Simulation summary

compound & space group & system & functional & remark & result & observed \\
\hline
HfNiCuAl & F-43m & - & hybrid DFT (HSE06) & - & bulk modulus 153 GPa & - \\
trigonal InAuNiSn & P3m1 & - & PET-OMat-S (machine-learned potential) & - & lowest optical-branch frequency at the BZ center (negative for an imaginary mode) 91.58 cm^-1 & - \\
trigonal Pd$_{2}$GaAl$_{2}$ & P$\bar{3}$m1 & - & hybrid DFT (HSE06) & - & mean density of states in a window of roughly ±0.2 eV centred on E$_{F}$ 0.210 states/eV per atom & - \\
trigonal SrMgAu$_{2}$Sn$_{2}$ & P$\bar{3}$m1 & - & rev-vdW-DF2 & - & mean density of states in a window of roughly ±0.2 eV centred on E$_{F}$ 0.357 states/eV per atom & - \\
H4ZnO2Br2 & C2/m & - & SevenNet-0 (machine-learned potential) & - & lowest optical-branch frequency at the BZ center (negative for an imaginary mode) -82.92 cm^-1 & - \\
YAgSn & F-43m & - & hybrid DFT (HSE06) & - & lowest optical-branch frequency at the BZ center (negative for an imaginary mode) 139.7 cm^-1 & - \\
ScInW2O8 & P-3m1 & - & hybrid DFT (HSE06) & - & formation enthalpy -2.33 eV per atom & - \\
monoclinic LaSc$_{2}$F$_{3}$At$_{6}$ & Cm & - & BEEF-vdW & - & formation enthalpy -2.15 eV per atom & - \\
tetragonal TiVW & I4mm & - & DFT (r2SCAN) & without LO-TO splitting & ω$_{max}$(Γ) 281 cm^-1 & - \\
hexagonal RhAl$_{3}$ & P6$_{3}$/mmc & - & PET-OMat-S (machine-learned potential) & - & lowest optical-branch frequency at the BZ center (negative for an imaginary mode) 80.35 cm^-1 & - \\
BeZnSeTe & R3m & +1.5% uniaxial strain along [1-100] & DFT (r2SCAN) & - & unit cell dimension a 4.049 Å; unit-cell edge length c 19.50 Å; mass density 5.104 g/cm³; average nearest-neighbor distance 2.343 Å; shortest Se–neighbor distance in the first coordination shell 2.223 Å; maximum first-shell bond length around selenium 2.476 Å & - \\
tetragonal NaAlI$_{4}$ (sodium aluminum iodide) & I$\bar{4}$ & fixed CuAlI$_{4}$ cell & hybrid DFT (HSE06) & - & calculated bandgap 4.76 eV & - \\
tetragonal HgCu$_{4}$ & I4/m & - & WC & - & calculated bandgap 0.00 eV & - \\
orthorhombic Ba$_{4}$BiAsO$_{8}$ & Cmmm & - & hybrid DFT (HSE06) & - & calculated direct band gap 3.165 eV & - \\
hexagonal BeO (beryllium monoxide) & P6$_{3}$/m & - & DFT (r2SCAN) & - & mass density 2.558 g/cm³; average nearest-neighbor distance 1.577 Å; unit cell dimension a 6.398 Å; unit-cell edge length c 2.748 Å; minimum Be–neighbor distance d$_{min}$ 1.577 Å & BeO (bromellite, wurtzite type, P63mc): density = 3.017 g/cm³ \\
MgZn3STe3 & Pmm2 & - & hybrid DFT (HSE06) & - & calculated bandgap 1.92 eV & - \\
tetragonal MgHfN$_{2}$ & I4$_{1}$/amd & - & DFT-PBEsol & - & V/N 11.0 Å3/atom & - \\
tetragonal PtAu$_{2}$In & I$\bar{4}$m2 & - & mBEEF & - & calculated bandgap 0.00 eV & - \\
tetragonal In$_{5}$Al$_{2}$Sb$_{7}$ & I$\bar{4}$m2 & - & DFT (r2SCAN) & - & hole eff. mass (directional harmonic avg.) 0.082 m_0 & - \\
cubic VCo$_{3}$Te$_{4}$ & P$\bar{4}$3m & - & hybrid DFT (HSE06) & - & G$_{Hill}$ 14.98 GPa; E$_{Hill}$ 40.54 GPa; elastic stiffness coefficient c$_{11}$ 67.31 GPa; elastic stiffness coefficient c$_{12}$ 35.16 GPa; elastic stiffness coefficient c$_{44}$ 14.30 GPa; Poisson's ratio (Hill) 0.353 & - \\
orthorhombic Cs$_{2}$AgSb & Cmcm & - & GAM & - & transverse sound velocity v$_{t}$ of the polycrystalline aggregate 0.984 km/s; Debye temperature (elastic) 90.64 K & - \\
15R-carborundum & - & [11$\bar{2}$0] axis strained uniaxially by +1.6% & SevenNet-l3i5 (machine-learned potential) & - & lowest optical-branch frequency at the BZ center (negative for an imaginary mode) 140.5 cm^-1 & - \\
Ti2TaIr & P42/mmc & - & PET-MAD-S 1.6 (machine-learned potential) & without LO-TO splitting & ω$_{max}$(Γ) 302 cm^-1 & - \\
tetragonal MgAl$_{2}$Se$_{4}$ & I$\bar{4}$2m & - & DFT-PBEsol & - & long-wavelength index of refraction (isotropic average) 2.399; Δn (n$_{e}$ − n$_{o}$) -0.088 & - \\